DFT (PBEsol) run on Y2Zr4Pt5Rh [I4/mmm] (remark: doubtful: the cell and its end members may not have kept one structure) finished: energy relative to the composition-weighted average of YZr2Rh3 and YZr2Pt3 in their P4/mmm forms = -8.578 meV atom⁻¹